| Compound | Space group | Functional | Computed bandgap [eV] |
|---|---|---|---|
| orthorhombic B8 La1 Th1 W2 | Amm2, No. 38 | r2SCAN+D3(BJ)-ATM+SOC | 0.0 |